Calculations on pentakis(dimethylamido)tantalum adsorbed on a full inhibitor layer of (dimethylamino)trimethylsilane (bound by SiMe3(NMe2) + H* → SiC3H9* + C2H7N; 2.8 per nm²) on a-SiO<sub>2</sub> with a surface OH coverage of 4.1 per nm² (1.45 nm² slab cell, gas phase at 10 Pa) with transition-state theory on HSE06-D3(BJ)//r2SCAN+rVV10 (remark: not checked against measurements; one patch of a glass that a learned potential made; the slab has a lower form; with estimated vibrations) yield a lg θ<sub>eq</sub> for molecular adsorption at 250 °C, with no reactions considered of -9.8.